Computed values

According to LAK on r2SCAN geometries, an O atom (bonded to 3 In and 1 Zn at 2.03 to 2.31 Å) in amorphous phase of InGaZnO4 (3 K/ps quench) (defect-free, quenched sample 7) (remark: such values missed their lab check; a learned potential made the glass) has a nuclear quadrupole coupling constant C_Q of ¹⁷O of -2.62 MHz.
According to r²SCAN, an O atom (bonded to 1 In and 2 Ga; 2.98 Å from the defect) at an O vacancy (charge +2; the missing O was bonded to 1 In and 2 Ga; nearest metals Ga at 2.0 Å, Ga at 2.1 Å, In at 2.2 Å, Ga at 3.2 Å and In at 3.2 Å) in amorphous In-Ga mixed oxide with a molar In-to-Ga ratio of 3:1 (remark: such values missed their lab check; a learned potential made the glass; the sign means little, as η is near 1) has a nuclear quadrupole coupling constant C_Q of ¹⁷O of 4.64 MHz and an asymmetry parameter η of the electric field gradient tensor of 0.93.
According to LAK on r2SCAN geometries, an O atom (bonded to 4 In at 2.11 to 2.23 Å) in amorphous In2O3 (defect-free, quenched sample 1) (remark: such values missed their lab check; a learned potential made the glass; the sign means little, as η is near 1) has a nuclear quadrupole coupling constant C_Q of ¹⁷O of -1.96 MHz.
According to LAK on r2SCAN geometries, an O atom (bonded to 2 In and 2 Zn at 1.93 to 2.32 Å) in amorphous In-Ga-Zn oxide (In:Ga:Zn = 3:1:2) (defect-free, quenched sample 5) (remark: such values missed their lab check; a learned potential made the glass; the sign means little, as η is near 1) has a nuclear quadrupole coupling constant C_Q of ¹⁷O of 2.57 MHz.
According to r2SCAN with semicore states, an O atom (bonded to 2 In and 2 Ga at 1.92 to 2.29 Å) in a-InGaZnO (In:Ga:Zn = 2:1:1) (defect-free, quenched sample 7) (remark: such values missed their lab check; a learned potential made the glass) has a nuclear quadrupole coupling constant C_Q of ¹⁷O of 2.07 MHz.
At the LAK on r2SCAN geometries level, an O atom (bonded to 2 In and 2 Zn; 3.21 Å from the defect) at an O vacancy (charge 0; the missing O was bonded to 2 In, 1 Ga and 1 Zn; nearest metals In at 1.7 Å, Zn at 1.9 Å, In at 2.5 Å, Ga at 2.6 Å and Zn at 3.5 Å) in a-InGaZnO (In:Ga:Zn = 4:2:3) (remark: such values missed their lab check; a learned potential made the glass; it may ionize in a larger cell) shows a nuclear quadrupole coupling constant C_Q of ¹⁷O of -3.04 MHz.
At the HSE06 on r2SCAN geometries level, an O atom (bonded to 1 In, 1 Ga and 1 Zn; 3.41 Å from the defect) at an O vacancy (charge +2; the missing O was bonded to 2 In and 2 Zn; nearest metals In at 2.0 Å, Zn at 2.4 Å, In at 2.5 Å, Zn at 3.2 Å and Zn at 3.3 Å) in a-InGaZnO (In:Ga:Zn = 1:1:2) (remark: such values missed their lab check; a learned potential made the glass; includes a lasting rearrangement of the glass) shows a nuclear quadrupole coupling constant C_Q of ¹⁷O of 5.89 MHz.
According to r²SCAN, an O atom (bonded to 2 Ga and 2 Zn at 1.84 to 2.24 Å) in a-InGaZnO (In:Ga:Zn = 1:1:4) (defect-free, quenched sample 1) (remark: such values missed their lab check; a learned potential made the glass) has a nuclear quadrupole coupling constant C_Q of ¹⁷O of 3.55 MHz and an asymmetry parameter η of the electric field gradient tensor of 0.48.